DFT results

With r2SCAN+rVV10, we obtain for I-42d AgInSe2(103)/P6_3/mmc CuScO2(10-10) a work of separation of 0.795 J/m², a shortest distance across of 2.19 Å and an interface dipole of 1.25 eV. With r2SCAN+rVV10 with HSE06 band edges, we obtain for an Ia-3 AgSbF6(110)/F-43m CdTe(110) junction a valence offset (film less substrate) of -2.13 eV and a conduction offset (film less substrate) of -0.0834 eV. With r2SCAN+rVV10 with HSE06 band edges, we obtain for a P-3m1 MgI2(0001)/Fm-3m SrF2(111) junction a valence offset (film less substrate) of 2.67 eV and a conduction offset (film less substrate) of -2.26 eV. Calculations on Pnma CaZrO3(010)/P2_1/m ZrSe3(001) with r2SCAN+rVV10 yield a work of separation of 0.426 J/m², a shortest distance across of 3.10 Å and an interface dipole of 0.376 eV.